| formula | space group | case | method | remark | result |
|---|---|---|---|---|---|
| bare Ru(0001) | - | band of the antisymmetric stretch of H bonded to B and Ru (the higher in wavenumber of 2 such; one mode per cell) at the reacting site after the step BH3 → BH2* + H*, 1.0 nm² cell | rev-vdW-DF2 | not checked against measurements; the product may have lower forms | integrated IR absorption intensity per cell, polarised along the surface normal 1.7 km/mol |
| Ru<sub>2</sub>Al<sub>3</sub> | I4/mmm | copper atom occupying a ruthenium lattice site (Cu<sub>Ru</sub>) | RPBE on r2SCAN geometries | not checked against measurements | defect formation energy of dissolved Cu, chemical potentials fixed by bulk Cu and bulk Ru 1.12 eV |
| β-Ga2O3 | C2/m | Hf on Ga's site next to interstitial O, charge 0, spin 1/2, on the Ga site with 6 O at a mean 2.00 Å, about C1 symmetry, nucleus: O with 1 Ga at 2.00 Å, 2 O at 2.05 to 2.20 Å and 1 Hf at 2.08 Å, part of the defect and with the most spin | r2SCAN on HSE06 geometries | this charge is never the stable one; in a test radical the isotropic part was over 25% off the all-electron value | ¹⁷O A<sub>iso</sub> -75.0 MHz; ¹⁷O anisotropic hfi parameter (A∥ − a)/2 -101 MHz |
| α-cristobalite SiO<sub>2</sub>(101) slab bearing 4.9 NH<sub>2</sub> per square nanometer of surface | - | band of the Si-N stretch of NH2 bonded to Hf and Si (2 modes per cell) at the reacting site after the step N-H* + HfCl4 → N-HfCl3* + HCl, 1.6 nm² cell | rev-vdW-DF2 | not checked against measurements; one of several forms of this termination; the product may have lower forms | integrated IR absorption intensity per cell, polarised along the surface normal 45 km/mol |
| amorphous In-Ga oxide (In:Ga = 1:2) | - | O atom (bonded to 1 In and 2 Ga at 1.82 to 2.12 Å) (the higher in coupling of 2 such), defect-free, quenched sample 6 | r2SCAN with semicore states | such values missed their lab check; a learned potential made the glass | ¹⁷O quadrupole coupling constant (C_Q) 5.20 MHz |
| gaseous SnCl2(CO) | - | name: carbonyldichlorotin | G0W0@ωB97X-D3(BJ)//ωB97X-D3(BJ) | - | BE of occupied level 1 (levels counted from the highest, degeneracies grouped) 9.9 eV |
| H-terminated Si(110) (one H per surface Si atom) | - | etch step Br2(g) → Br (held as an anion, near the surface but with no covalent bond to it) + Br (on a further Si and its neighbour Si), with the surface's Si-Si parted (the first reaction of Br2 near the Si-Si chain bond of (*Si)(*SiH)2SiBr), 1.25 nm² cell | r2SCAN+rVV10 | - | ZPE correction to the activation energy from the adsorbed state 0.00 eV; zero-point energy difference, transition state minus isolated reactants 0.01 eV; ZPE correction to the reactant adsorption energy 0.01 eV; zero-point energy correction to the reaction energy relative to the separated reactants 0.02 eV |
| Ir(111) with one fcc-bound O atom per four top-layer Ir atoms (2×2 periodicity) | - | O atom (bonded to C; O-C 1.18 Å; one of 2 alike) of intact adsorbed dicobalt hexacarbonyl tert-butylacetylene, coverage 0.98 per nm² | RPBE ΔSCF on r2SCAN+rVV10 geometries | its lab check passed, but had no case like this; at best metastable, as a reacted form is lower | O 1s core-level binding energy relative to E<sub>F</sub> (calibrated against one experimental peak) 531.09 eV |
| the aqueous cleavage of the Si-C bond of Si(OH)3-CH3 (a cluster model of a low-k organosilicate) by HF2⁻ | - | 2 further explicit waters, etchant at 1 mol/L, associative path | B3LYP-D4/C-PCM | this method missed its lab check | Gibbs free energy increase at 25 °C between the two points that define the ωB97M-V barrier 178.4 kJ mol⁻¹ |
| the aqueous cleavage of the Si-N bond of SiF3-NHBH2 (a cluster model of SiBN) by OH⁻ | - | 3 further explicit waters, etchant at 1 mol/L, associative path | DLPNO-CCSD(T)/CBS//B3LYP-D4 plus ωB97M-V/SMD solvation | this method missed its lab check; the change with temperature is unreliable; ωB97M-V's Si-N barriers are far below those from measured etch rates | log10 of the pseudo-first-order Eyring rate constant per bond in s⁻¹ at 80 °C and 1 mol/L etchant -2.2 |
| the reaction Al(C2H5)2(dmap)* → Al(C2H5)2* + dmap* on Al-terminated Ni2Al3(10-11) | - | dmap: 1-dimethylamino-2-propoxide | r2SCAN+rVV10//rev-vdW-DF2 | the same calculation in rev-vdW-DF2 missed its lab check | activation barrier relative to the adsorbed reactant 0.60 eV; saddle-point energy with respect to the gaseous reactant -1.46 eV |
| In-Ga-Zn oxide (amorphous, 1:2:1 metal atomic ratio) | - | In atom (with a share of the trapped electrons; neighbours O at 2.07, 2.14 and 2.18 Å; nearest metal In at 2.84 Å; 3.03 Å from the defect) at interstitial H (charge -1; as a hydroxyl; nearest metals Ga at 2.3 Å, Ga at 2.3 Å, Zn at 2.8 Å, Zn at 3.0 Å and In at 3.0 Å) | HSE06 on r2SCAN geometries | such values missed their lab check, which had only other elements; a learned potential made the glass; metals trap two of the electrons, and in HSE06 such forms are almost never as stable as charge +1; includes a lasting rearrangement of the glass | C_Q(¹¹⁵In) -357 MHz; EFG asymmetry parameter η 0.26 |
| wurtzite GaN | P6<sub>3</sub>mc | cadmium–fluorine defect pair (Cd<sub>Ga</sub>–F<sub>i</sub>), charge -1, spin 1/2, about C1 symmetry, nucleus: Cd with 4 N at 2.15 to 2.52 Å and 1 F at 2.37 Å, part of the defect, 2.52 Å from the atom with the most spin | PBEsol on HSE06 geometries | the isotropic part lacks core polarization | Fermi contact coupling constant of ¹¹¹Cd 137 MHz; axial hyperfine parameter b of ¹¹¹Cd (defined by A∥ = a + 2b) -20.8 MHz |
| Zn-doped InSb (F-43m, 9.0×10²⁰ cm⁻³, 6.25% of In sites substituted) | - | periodic array of neutral dopants, at the undoped r2SCAN+rVV10 lattice, no spin-orbit coupling | TASK on r2SCAN geometries | not checked against measurements | Fermi energy below the valence band edge for jellium doping of the pure host to the same hole density 0.322 eV |
| Si<sub>3</sub>H<sub>8</sub>(ads) → SiH<sub>3</sub>SiH<sub>2</sub>(ads) + SiH<sub>3</sub>(ads) on Si-terminated TiSi<sub>2</sub>(111) (C54 phase) precovered with 10.3×10¹⁴ CH<sub>3</sub> per cm² | - | 1.36 nm² cell | r2SCAN+rVV10//rev-vdW-DF2 | the same calculation in rev-vdW-DF2 missed its lab check on clean surfaces' barriers; the layer has a lower arrangement that the search missed; the surface itself rearranges; may include a further rebuilding of the surface; only an estimate, as no saddle converged; it binds differently on the clean surface | TS energy shift, covered minus clean surface, gas-referenced 3.18 eV |
| gaseous PFCl | - | name: chlorofluorophosphorus | binary-encounter-Bethe (BEB) theory on G0W0 levels//ωB97X-D3(BJ) | not checked against measurements | Maxwellian electron-impact ionization rate coefficient at T<sub>e</sub> = 2 eV 1.9e-16 m³/s; Maxwellian electron-impact ionization rate coefficient at T<sub>e</sub> = 3 eV 1.5e-15 m³/s; Maxwellian electron-impact ionization rate coefficient at T<sub>e</sub> = 5 eV 9.6e-15 m³/s; Maxwellian electron-impact ionization rate coefficient at T<sub>e</sub> = 10 eV 5.1e-14 m³/s |